Computed values

| crystal | symmetry | functional | remark | result |
|---|---|---|---|---|
| NiFe2 | Immm | r²SCAN | - | energy of formation -0.04 eV/atom |
| Sn7Mg3 | C2/m | r²SCAN | - | shear modulus 5.2 GPa; Young's modulus 15.0 GPa; Poisson ratio 0.45; density 5.97 g/cm³; hydrostatic bulk modulus 49.1 GPa; universal anisotropy index 8.6 |
| Sc2ZrInO | P4/mmm | r²SCAN | - | permittivity at 633 nm (ε1) 0.46; permittivity at 633 nm (ε2) 24 |
| CaAuIn | Pnma | r²SCAN | - | mean Bader basin volume (Ca) 14.6 Å³; mean Bader basin volume (Au) 32.2 Å³; mean Bader basin volume (In) 24.9 Å³ |
| Bi2PdNiSr | P21/m | r²SCAN | - | field gradient Vzz (Sr) 1.12 ×10²¹ V/m²; field gradient's asymmetry (Sr) 0.89; quadrupole coupling size (Sr) 8.23 MHz; highest NQR line (Sr) 1.28 MHz; field gradient Vzz (Ni) -0.73 ×10²¹ V/m²; field gradient's asymmetry (Ni) 0.14 |
| Ga2CuTe4 | P-42m | r2SCAN+rVV10 | - | mean Bader basin volume (Cu) 16.8 Å³; mean Bader basin volume (Ga) 17.8 Å³; mean Bader basin volume (Te) 37.4 Å³ |
| MgIn4Sn4 | I4/mmm | r²SCAN | - | unscreened plasma energy of free electrons 7.32 eV; least unscreened plasma energy over polarisations 6.98 eV; lowest plasmon 12.12 eV; plasmonic quality −ε1/ε2 at 633 nm 1.6; sunlight absorbed by an opaque piece 13 %; daylight through a 10 nm film 12 % |
| TmCrCl6 | C2 | HSE06 | 4f levels left out | computed least direct gap 4.16 eV |
| TaGaPbO5 | C2/c | r²SCAN | - | electron mass (at 10° from the normal to the ab plane) 0.75 m_e; electron mass (at 10° from a) 1.2 m_e; electron mass (along b) 2.8 m_e |
| InScSe3 | Cmc21 | r2SCAN+rVV10 | - | electrons per atom (filled shells, Sc 3d) 1.6; electrons per atom (filled shells, In 5s) 1.0; band centre from the valence band top (filled shells, In 5s) -5.90 eV; electrons per atom (filled shells, In 5p) 1.6; electrons per atom (filled shells, Se 4p) 4.6; band centre from the valence band top (filled shells, Se 4p) -2.14 eV |
| InMg2N | Cmcm | HSE06 | - | computed band gap with spin-orbit coupling 0.00 eV |
| Sn3InCo | C2/m | r²SCAN | - | absorption of a small sphere in water (400 to 700 nm) 7.9 μm²/μm³; absorption of a small sphere in water (700 to 1350 nm) 2.7 μm²/μm³ |
| Ba2CaV2O8 | R-3m | r2SCAN + spin-orbit coupling | - | r2SCAN gap with the coupling 4.19 eV |
| Th3BSe2 | C2/m | r2SCAN+rVV10 | - | resistivity times mean free path along worst axis 55.7 ×10⁻¹⁶ Ω m² |
| Ni5Zr | P6/mmm | r²SCAN | - | nearest neighbours (Ni–Ni) 2.35 Å; nearest neighbours (Zr–Ni) 2.72 Å |
| La5Al4Br4 | I4/mcm | r2SCAN+rVV10 | - | permittivity at 633 nm (ε1) 3.3; permittivity at 633 nm (ε2) 14 |
| Ga6Zr2Sc | P6/mmm | r²SCAN | - | states at the Fermi level 0.34 per eV per atom |
| Mn4Ca4O11 | P21 | r2SCAN+U shifted to the HSE06 gap | - | refractive index at long wavelengths 2.38; electronic permittivity 5.66; refractive index at 589 nm 2.60; birefringence at long wavelengths 0.049; birefringence at 589 nm 0.114; onset of direct absorption at 1 per μm 2.58 eV |
| SnBiTlBr6 | P42nm | r2SCAN+rVV10 | - | nearest neighbours (Bi–Br) 2.84 Å; nearest neighbours (Sn–Br) 2.91 Å; nearest neighbours (Tl–Br) 3.22 Å |
| Cu2PtSc | I4/mmm | r²SCAN | - | reflectance (450 nm) 52 %; reflectance (550 nm) 48 %; reflectance (633 nm) 44 %; reflectance (650 nm) 44 % |
| Rb2AuI | R-3m | r2SCAN+rVV10 | - | nearest neighbours (Rb–Au) 3.47 Å; nearest neighbours (Rb–I) 3.62 Å |
| IrRhNiSc | Pmmm | r²SCAN | - | electrons per atom (filled shells, Ir 5d) 8.0; band centre from the Fermi level (filled shells, Ir 5d) -2.79 eV |
| Ni2Pt4Cu5 | P2/m | r²SCAN | - | mean Bader basin volume (Ni) 10.1 Å³; mean Bader basin volume (Pt) 17.1 Å³; mean Bader basin volume (Cu) 10.9 Å³ |
| Al3Sr3N5 | P-1 | r²SCAN | - | hole mass (at 8° from c) 1.4 m_e; hole mass (at 20° from [110]) 4.7 m_e; hole mass (at 19° from [1−10]) 5.7 m_e |